DFT (PBE) predicts that the wurtzite SiGe (101̄0) surface (#186) (3.4-Å-thick slab passivated with hydrogen) has a centre-to-centre vertical distance between the film's highest and lowest atoms other than hydrogen of 1.070 Å and a minimum interatomic distance excluding H atoms of 2.395 Å.